Within DFT-r2SCAN, Sr3In4Ga2As6 [P63mc] is found to have a density of 5.34 g/cc, a formation energy ΔE_cp relative to the most competing phases of 18 meV per atom and a cohesion energy of 3.31 eV per atom.
Sc3Zr2N5 [C2/m] was studied in DFT-r2SCAN, where its ΔE_f equals -2.1 eV per atom.
The (10-1) surface of Ga5Al5Sb8As2 [P2] was studied in DFT-r2SCAN, where its surface energy equals 0.8 J m-2.
Ba2PbInO6 [Fm-3m] was studied in r2SCAN+rVV10, where its B_0 equals 117 GPa.